DFT-r2SCAN run on Y3Ag (space group P4/mmm) finished: unscreened plasma energy of free electrons = 3.09 eV, least unscreened plasma energy over polarisations = 2.22 eV, lowest plasmon = 11.72 eV, plasmonic quality −ε1/ε2 at 633 nm = 0.26, sunlight absorbed by an opaque piece = 46 %, daylight through a 10 nm film = 37 %
DFT-r2SCAN run on Hf3RuN (space group Cmcm) finished: field gradient Vzz (Ru) = 7.74 ×10²¹ V/m², field gradient's asymmetry (Ru) = 0.69, quadrupole coupling size (Ru) = 86.1 MHz, highest NQR line (Ru) = 24.0 MHz, field gradient Vzz (N) = 0.75 ×10²¹ V/m², field gradient's asymmetry (N) = 0.65
DFT-r2SCAN run on L10 NiPd (space group P4/mmm) finished: nearest neighbours (Ni–Pd) = 2.61 Å
DFT-r2SCAN run on MnPd4Pt2 (space group P1) finished: states at the Fermi level = 1.27 per eV per atom
DFT-r2SCAN run on V2PdN (space group Pmmn) finished: volume = 11.6 Å³ per atom
DFT-r2SCAN run on La2ZnSi2 (space group P4/mbm) finished: nearest neighbours (Si–Si) = 2.38 Å, nearest neighbours (Zn–Si) = 2.94 Å, nearest neighbours (La–Si) = 3.09 Å
DFT-r2SCAN run on TiCoBeGa (space group F-43m) finished: nearest neighbours (Co–Ga) = 2.48 Å, nearest neighbours (Ti–Be) = 2.48 Å, nearest neighbours (Ti–Co) = 2.48 Å
DFT-r2SCAN run on Rb3K2ReO6 (space group C2/m) finished: mean Bader charge (Rb) = 0.84 e, mean Bader charge (K) = 0.84 e, mean Bader charge (Re) = 3.07 e, mean Bader charge (O) = -1.21 e